m-HfO2, magnesium atom occupying a hafnium lattice site, net charge -2 e by r²SCAN → Bader charge of Hf (mean over 4 atoms 3.4 Å from the defect's centre) 2.64 e, Bader charge of Hf (one atom 3.5 Å from the defect's centre) 2.65 e, Bader charge of Hf (one atom 3.6 Å from the defect's centre) 2.64 e, Bader charge of O (one atom 3.6 Å from the defect's centre) -1.30 e